## rhombohedral YSc3O6 in #148
rSCAN results
volume: 13 Å³/atom